Simulation summary

transition-state theory on rev-vdW-DF2//r2SCAN+rVV10 run on methylated a-SiO2 representing SiOCH, with surface densities of 2.8 nm⁻² for Si-CH3 and 1.4 nm⁻² for OH, reaction O-H* + PCl3 → O-PCl2* + HCl, 1.45 nm² cell, gas at 10 Pa (remark: not checked against measurements; one patch of a glass that a learned potential made; the slab may have a lower form) finished: Arrhenius activation energy of the gaseous product's desorption step, 250 °C = 0.18 eV, log10 of the rate coefficient for desorption of the gaseous product in s⁻¹ at 250 °C = 12.3
scalar-relativistic PBE0 run on an isolated pair of neutral Sc and Os atoms, lowest electronic state found, relative to the separate atoms (remark: not checked against measurements; lacks spin-orbit coupling, which matters here) finished: potential energy of interaction with the atoms 1.6 Å apart = 0.806 eV, potential energy of interaction with the atoms 1.8 Å apart = -2.516 eV, potential energy of interaction with the atoms 2 Å apart = -3.634 eV